Simulation summary

formula, space group, case, functional, remark, result
N_O in amorphous In-Zn oxide (In:Zn = 1:2), -, "O site, d(O–Zn) = 1.96, 2.03 Å and d(O–In) = 2.06, 2.46 Å in the pristine structure", DD-PBE0, "a learned potential made the glass; not checked against measurements, and a related check on crystals missed; one site in one model", (+/-) transition level below the conduction band 0.86 eV; (+/-) transition level above the valence band 1.76 eV
non-crystalline SiO2 with 4.1 surface OH groups per square nanometer, -, "dicarbonyl(cyclopentadienyl)(ethyl)ruthenium adsorbed on a full inhibitor layer of (dimethylamino)trimethylsilane (bound by SiMe3(NMe2) + H* → SiC3H9* + C2H7N; 2.8 per nm²), 1.45 nm² surface unit cell", transition-state theory on HSE06-D3(BJ)//r2SCAN+rVV10, not checked against measurements; one patch of a glass that a learned potential made; the slab has a lower form; with estimated vibrations, "150 °C rate constant for desorption as the intact molecule, as log10(k/s⁻¹) 11.9"
Sr-substituted polar orthorhombic HfO2 with Sr on 3.12% of cation sites and 1.56% of the O sites vacant to compensate it, -, "(001) layer strained biaxially by +1%, random alloy modelled by a single Hf31SrO63 SQS, no domain walls, long axis as 1 and polarization direction as 3, fluorite taken as the nonpolar reference", LDA, not checked against measurements, C44 90 GPa; C55 87 GPa; C66 121 GPa
β-Si3N4, -, "N_Si, net spin moment: 1 μB for charge -2, 0 μB for charge -3", HISS, such values missed their lab check, PL band width W(0 K) for hole capture by the -3 state 0.67 eV
bare Mo(110), -, "reaction WF6 → WF5* + F* (dissociative adsorption), 1.12 nm² cell", RPBE//r2SCAN+rVV10, r2SCAN+rVV10 missed its lab check on barriers; a barrierless path may exist; a higher saddle may lie on the way; other bonds change too; the saddle covers only a later part of the step, forward barrier from the beginning of the reaction path -0.01 eV; ETS relative to separated reactants -0.60 eV; activation energy for the back reaction 1.19 eV
Sn at a (11-21)[1-100] STGB in hcp Ru, -, "taking the place of ruthenium atoms, 2.39 solute atoms per square nanometre", LAK + Landauer transport, the same calculation in r2SCAN missed its lab check on pure metals' clean boundaries; may not be converged, RA_doped − RA_clean 0.166 fΩ m²; specific resistance (resistance × area) 0.563 fΩ m²; average reflection probability R 47.0 %; Landauer conductance per unit cross-sectional area 0.8335 ×10¹⁵ S/m²
pristine tungsten (110) substrate, -, "surface W atom (bonded to 10 W, and to 2 C and Mo of the adsorbate; level with the adsorbate-free surface's top heavy atom) beside the adsorbed product of the step Mo(CO)6 → Mo(CO)5* + CO*, adsorption density 0.88 nm⁻²", RPBE ΔSCF on r2SCAN+rVV10 geometries, "its lab check passed, but had no case like this; the product may have lower forms", W 4f7/2 core-level binding energy relative to EF (calibrated against one experimental peak) 31.05 eV; XPS chemical shift of W 4f7/2 from the substrate component -0.34 eV
HNMe2 adsorbed on bare monoclinic ZrO2(-111), -, "molecular adsorption, coverage 0.75 nm⁻²", r2SCAN+rVV10, -, adsorption energy (negative if bound) -1.57 eV
Cu, Fm-3m, "averaged over orientations, single crystal with fully diffuse surfaces", RPBE + a Boltzmann size-effect model, -, electrical resistivity as a 5 nm thin film at 295 K 7.61 μΩ cm; electrical resistivity as a 10 nm thin film at 295 K 4.98 μΩ cm; electrical resistivity as a 20 nm thin film at 295 K 3.50 μΩ cm; electrical resistivity as a 50 nm thin film at 295 K 2.51 μΩ cm
reaction Cl2 + Ge(OH)2(SiH3)2 → GeCl(OH)2(SiH3) + SiH3Cl in aqueous solution, -, "undissociated species, c = 1 mol/L, pure H2O as implicit solvent only", r2SCAN-D4/SMD//B3LYP-D4, checked against only a few measurements, change in Gibbs energy on reaction at 25 °C -351.2 kJ mol⁻¹
dicobalt hexacarbonyl tert-butylacetylene adsorbed on bare Ir(111), -, "molecular adsorption, coverage 0.63 nm⁻²", r2SCAN+rVV10, "at best metastable, as a reacted form is lower in r2SCAN+rVV10", "adsorbate charge state from Bader charge analysis (net charge, electron gain negative) 0.12 e; work function change upon adsorption -0.93 eV"
gas-phase reaction TiCp(NMe2)3 → Ti(NMe2)3 + Cp, -, -, a collision-limit estimate on ωB97M(2)//PBE0-D3(BJ), not checked against measurements, "log10(k∞,max/s⁻¹) at 200 °C -19.3; log10(k∞,max/s⁻¹) at 300 °C -12.3; log10(k∞,max/s⁻¹) at 400 °C -7.5"
the gas-phase reaction Mo(MeCp)(CO)(NO) + SiH3OH → MoH(OSiH3)(MeCp)(CO)(NO), -, "second reactant: a molecular model of a lone silanol, in its smallest model; surface modeled: silica", PBE0-D3(BJ)//ωB97X-D3(BJ), not checked against measurements, singlet TS enthalpy relative to isolated reactants (T = 298 K) -30.0 kJ mol⁻¹
"amorphous silicon nitride with 20 at.% incorporated H (SiN:H, simulated as Si44N62H26)", -, "reaction Si-H + NH3 → Si-NH2 + H2 of one molecule with one Si-H bond, at one 1.48 Å bond selected for a low transition-state energy, attacked Si coordinated by H (1.48 Å) and three N (1.78, 1.81 and 1.82 Å), leaving H by 1 Si", r2SCAN+rVV10, this method missed its lab check on reaction energies; the glass is a bond-switching model, "energy change on reaction (starting from the free gas and the empty glass, by-product lost to the gas phase, negative if energetically favoured) -0.91 eV"
gas-phase reaction HF + SiH(OSiH3)3 → H2 + SiF(OSiH3)3, -, second reactant: a molecular model of a hydride; surface modeled: silica, PBE0-D3(BJ)//ωB97X-D3(BJ), not checked against measurements, singlet TS enthalpy relative to isolated reactants (T = 298 K) 106.7 kJ mol⁻¹
fifth transition state in the aqueous cleavage of the Si-N bond of Si(NH2)2F-NHSiH3 (a cluster model of silicon nitride) by NH2OH (by its O), -, "3 further explicit waters, etchant at 1 mol/L, associative path; at this point: Si-O forms", B3LYP-D4/C-PCM, -, Si(central)–N(leaving) bond length 1.726 Å; abs(ν_imag) 102 cm-1; Si···O distance for the bond being formed 2.999 Å; angle between the forming bond and the leaving-group bond 177 degrees